Computed values

At the PBEsol at r²SCAN's lattice level, N_Si in zinc-blende GeSi (ordered alloy, +1 charge state, T_d symmetry) shows an average N–Ge bond length (4 bonds of the defect N, 64-site supercell, single k-point) of 2.128 Å.